Within DFT-PBE, La2FeAlO6 (space group C2/m, monoclinic) is found to have a unit-cell parameter a of 9.542 Å, a cell parameter along the b axis of 5.497 Å, a lattice parameter c of 5.549 Å, a D_calc of 6.388 g cm⁻³, a mean nearest-neighbor separation of 2.032 Å and a β angle of the conventional unit cell of 125.4 deg.
Co2Hg3Tl (space group Fd-3m, cubic) was studied in DFT-PBE, where its formation energy equals 0.44 eV per atom.
MoCSi (space group I4mm, tetragonal) was studied in DFT-r2SCAN, where its formation energy equals 0.44 eV per atom.
Sr2RuFeO6 (space group P4/mmm, tetragonal) (+0.75% uniaxial strain parallel to [110]) was studied in DFT-PBEsol, where its average DOS within approximately ±0.2 eV of the Fermi level equals 0.430 states/eV per atom, its spin polarization P close to the Fermi level equals 22.34 %, its largest on-site spin moment equals 2.969 μ_B, its E_strain equals 0.382 meV/atom and its σ_uniaxial (tensile > 0) equals 1.349 GPa.
Within PBEsol0, ordered W0.5Mo0.5Te2 (space group P-6m2, hexagonal) is found to have a computed electronic band gap of 1.77 eV.
MgSiSb2 (space group Pna21) was studied in TPSS, where its computed electronic band gap equals 0.83 eV.
Within DFT-PBEsol, ordered Si0.5Sn0.5 (space group Pm-3m, cubic) (remark: doubtful: it includes the strain energy of another functional's geometry) is found to have a structural energy difference relative to the P2/c form of 165.8 meV/atom.
Within PBE0@PBE, HfSnSi2O8 (space group P2) is found to have a computed electronic band gap of 5.84 eV.
BaFe2S4 (space group I4/m, tetragonal) (-1.5% uniaxial strain parallel to [001]) was studied in DFT (LDA), where its E_strain equals 2.828 meV/atom and its σ_uniaxial (tensile > 0) equals -3.087 GPa.
Within DFT (LDA), Ba2TiHfO6 (space group Fm-3m) is found to have a computed electronic band gap of 2.37 eV. Experimentally, BaHf0.5Ti0.5O3 (alloy, amorphous) has an optical gap of 4.6 eV (film, spectroscopic ellipsometry).
MoSeTe (space group P3m1, trigonal) (+1.5% (0001) biaxial strain) was studied in DFT (LDA), where its computed electronic band gap equals 0.34 eV.
Within DFT-PBEsol, Fe3Pd2 (space group I4/mmm, tetragonal) (same cell size and shape as Fe3Ni2) is found to have a mean nearest-neighbor separation of 2.383 Å and an average Pd-site bond length (14 nearest neighbors) of 2.610 Å.
Within SevenNet-l3i5 (machine-learned potential), BaFCl (space group P4/nmm, tetragonal) is found to have a formation energy of -3.31 eV per atom.
Ti2GaC MAX phase (space group P63/mmc, hexagonal) (under +1.8% shear between [0001] and [11-20]) was studied in DFT-PBEsol, where its average DOS within approximately ±0.2 eV of the Fermi level equals 0.332 states/eV per atom, its E_strain equals 1.529 meV/atom and its tangential stress equals 2.046 GPa.
LiTaNCl (space group P-6m2) was studied in PET-OMat-S (machine-learned potential) (remark: without LO-TO splitting), where its highest-frequency Γ mode without LO–TO splitting equals 573 cm^-1.
Within DFT-PBE, SnGeSi6 (space group R3m) (+3.6% biaxial strain in the (0001) plane, other dimensions held) is found to have a mean nearest-neighbor separation of 2.459 Å, a d_min(Ge–first shell) of 2.513 Å and a largest Ge–ligand distance in the first coordination shell of 2.618 Å.
Within DFT-PBE, ordered Mg0.75Zn0.25O (space group Pm-3m, cubic) (-3% uniaxial strain parallel to [111]) is found to have a unit-cell parameter a of 4.248 Å, a D_calc of 4.386 g cm⁻³, a mean nearest-neighbor separation of 2.124 Å, a d_min(Mg–first shell) of 2.124 Å, a largest Mg–ligand distance in the first coordination shell of 2.124 Å and an avg. transverse strain ε_T of 0.613 %.
WS2 (space group P63/mmc) (+1.5% uniaxial strain along [1-100]) was studied in DFT (LDA), where its softest optical mode frequency at q = 0 (negative if unstable) equals 30.73 cm^-1.
ordered Ge0.25Si0.75O2 (space group Immm, orthorhombic) (+1.5% (001) biaxial strain) was studied in DFT-PBE, where its E_strain equals 8.538 meV/atom and its mean in-plane stress σ_∥ (positive = tensile) equals 10.37 GPa.
ordered Ge0.25Si0.75 (space group P-4m2, tetragonal) was studied in GW (G₀W₀@PBE), where its computed electronic band gap equals 0.87 eV.
VB (space group Fm-3m) was studied in PW91, where its average DOS within approximately ±0.2 eV of the Fermi level equals 0.270 states/eV per atom and its ⟨v_F⟩ equals 4.214 10⁵ m/s.
ordered Ga0.75Al0.25Sb (space group P3m1, trigonal) was studied in PET-OMAD-S (machine-learned potential), where its V/N equals 28.7 A^3/atom.
Pb6SnSe7 (space group R-3, rhombohedral) was studied in SevenNet-0 (machine-learned potential), where its V/N equals 29.8 A^3/atom.
Within DFT-PBE, Li2VCo3O8 (space group R3m) is found to have a D_calc of 4.651 g cm⁻³, a mean nearest-neighbor separation of 1.830 Å, a unit-cell parameter a of 5.715 Å, a lattice parameter c of 14.00 Å and an average V-site bond length (4 nearest neighbors) of 1.780 Å.
MoSiC2 (space group P3m1, trigonal) (at p = 4 GPa) was studied in DFT-PBEsol, where its V/N equals 11.2 A^3/atom.
ordered W0.6Mo0.4N (space group Amm2, orthorhombic) (+0.8% (100) biaxial strain) was studied in DFT-PBEsol, where its average DOS within approximately ±0.2 eV of the Fermi level equals 0.518 states/eV per atom and its mean in-plane stress σ_∥ (positive = tensile) equals 5.498 GPa.
CsAlF4 (space group I-4m2) was studied in SevenNet-l3i5 (machine-learned potential), where its elastic stiffness constant C44 equals 1.70 GPa, its ν_VRH equals 0.391, its polycrystalline longitudinal sound velocity equals 2.359 km/s, its aggregate shear-wave velocity V_S equals 1.000 km/s and its elastic Debye temperature θ_D equals 122.2 K.
Mg4PTe2Br (space group Pmm2, orthorhombic) was studied in DFT-PBEsol, where its harmonic average of the effective mass of holes over crystal directions equals 0.696 m_e.
Within PET-OMat-S (machine-learned potential), ordered Ta0.5Nb0.5Pt3 (space group P4/mmm, tetragonal) is found to have a bulk modulus B_0 of 258 GPa.
Ni2GaO4 (space group Fd-3m, cubic) was studied in PBE+U, where its V/N equals 10.3 A^3/atom.
Within PET-MAD-S 1.6 (machine-learned potential), GaAl5P6 (space group Cm, monoclinic) is found to have a V/N of 20.5 A^3/atom.
ordered Sn0.25Si0.75O2 (space group P2/m, monoclinic) ([001] axis strained by +1.5%, remaining dimensions unchanged) was studied in DFT-PBEsol (remark: without LO-TO splitting), where its highest-frequency Γ mode without LO–TO splitting equals 897 cm^-1.